Simulation summary

HSE06 on r2SCAN geometries gives an O atom (neighbours Zn at 1.96 Å (which has 4 O), In at 2.12 Å (5 O), In at 2.13 Å (5 O), In at 2.23 Å (5 O); 3.53 Å from the defect) at an O vacancy (charge +2; the missing O was bonded to 4 In; nearest metals In at 1.8 Å, In at 2.3 Å, In at 2.7 Å, In at 2.7 Å and In at 3.4 Å) in amorphous ternary oxide containing indium and zinc in a mole ratio of 1 to 1 (remark: such values missed their lab check; a learned potential made the glass; the structure isn't a minimum in HSE06; includes a lasting rearrangement of the glass) a ¹⁷O C_Q of -2.00 MHz and a quadrupolar asymmetry of 0.47.
r²SCAN gives an O atom (bonded to 3 Ga; 2.59 Å from the defect) at an O vacancy holding two H (charge 0; as two H on metals; the missing O was bonded to 3 Ga; nearest metals Ga at 1.6 Å, Ga at 1.8 Å, Ga at 2.7 Å, Ga at 2.8 Å and Ga at 3.4 Å) in amorphous Ga2O3 (remark: such values missed their lab check; a learned potential made the glass) a ¹⁷O C_Q of 6.61 MHz and a quadrupolar asymmetry of 0.42.
HSE06 on r2SCAN geometries predicts that an O atom (bonded to 3 In; 3.95 Å from the defect) at interstitial H (charge -1; as a hydroxyl; nearest metals Zn at 2.3 Å, Ga at 2.4 Å, In at 2.6 Å, In at 2.6 Å and In at 2.9 Å) in amorphous In-Ga-Zn-O (In:Ga:Zn = 10:1:1) (remark: such values missed their lab check; a learned potential made the glass; it may ionize in a larger cell; metals trap two of the electrons, and in HSE06 such forms are almost never as stable as charge +1; includes a lasting rearrangement of the glass) has a ¹⁷O C_Q of 5.45 MHz.
PBEsol (partly with r2SCAN force constants) + T-matrix and Boltzmann transport gives magnesium substituting for gallium (Mg_Ga) in gallium antimonide GaSb (q = -1, defect density 1×10²⁰ cm⁻³, without phonon-carrier scattering) (remark: the same calculation in r2SCAN missed its lab check on dopants that give free carriers; the defect's scattering is probably a little low; the host's gap nearly or wholly closes in this functional) a LTC at room temperature with a 20 nm boundary MFP of 3.40 W m⁻¹ K⁻¹, a LTC at room temperature with a 100 nm boundary MFP of 6.53 W m⁻¹ K⁻¹ and a LTC at room temperature with a 1000 nm boundary MFP of 11.4 W m⁻¹ K⁻¹.
transition-state theory on r2SCAN+rVV10 gives the reaction Ru(tmm)(CO)3 → Ru(tmm)(CO)2* + CO (Ru(tmm)(CO)3 = tricarbonyl(trimethylenemethane)ruthenium) at a full inhibitor layer of acetic acid (bound by AcOH + OH* → C2H3O2* + H2O; 5.4 per nm²) on a-Al2O3 slab with 7.2 surface OH per nm² (supercell area 1.11 nm², p_gas = 10 Pa) (remark: not checked against measurements; a higher saddle may lie on the way; a surface atom is drawn up, over an unknown barrier; an unconfirmed saddle; one patch of a glass that a learned potential made; the reference layer relaxed to a lower form; the slab has a lower form; with estimated vibrations) a lg(r_net / s⁻¹) per site, competing pathways excluded, T = 150 °C of -30.9, a lg(r_net / s⁻¹) per site, competing pathways excluded, T = 250 °C of -25.1 and a lg(r_net / s⁻¹) per site, competing pathways excluded, T = 350 °C of -21.1.
r2SCAN+rVV10 predicts that the reaction O-H* + SiMe3(NMe2) + MeNH2 → O-SiMe3* + HNMe2 + MeNH2 (first ligand exchange) on α-cristobalite SiO2(101) surface with a single-silanol density of 4.9 nm⁻² (1.63 nm² supercell) has a ZPE correction to the activation barrier, relative to the adsorbed state of -0.06 eV, a zero-point energy correction to the transition-state energy relative to the separated reactants of -0.01 eV, a zero-point correction to the co-adsorption energy of both molecules before reaction of 0.04 eV and a zero-point energy correction to the reaction energy from the separated reactants to the separated products of 0.05 eV.
scalar-relativistic r2SCAN gives the Sb–Ta pair (neutral atoms, isolated) (lowest state found, E(AB) − E(A) − E(B)) (remark: not checked against measurements) an E_int at R = 0.9 Å of 448.3 eV and an E_int at R = 1 Å of 285.4 eV.
r2SCAN+rVV10 + spin-orbit coupling gives a vacancy of As in free-standing monolayer arsenene (buckled honeycomb) (remark: such values missed their lab check) a (−/0) defect level above the top of the valence band of 1.41 eV, a (−/0) defect level below the bottom of the conduction band of 0.38 eV and a vacuum-aligned ε(0/-1) of -4.13 eV.